Simulation summary

As DB (AsGaIn back-bonded) near Al₂O₃/In₀.₅Ga₀.₅As(001) with As termination, 1.4 Å into the In0.5Ga0.5As from interface 2, the lower As-terminated (001) face of In0.5Ga0.5As against Al2O3, total charge 0, reaction: among the atoms of As• + H2S, a step that forms As-S by r2SCAN+rVV10 (remark: one path at one site in one model; the start was held apart, and is no minimum; not checked against measurements) => EIS − E(DB⁰) − E(H₂S, gas) -0.54 eV